[optB88-vdW] Nb2Mo2O11 (R-3m, No. 166), molybdenum-site tungsten (W(Mo)), 1 in 4 (remark: doubtful: it includes the strain energy of another functional's geometry): energy of substitution = -0.65 eV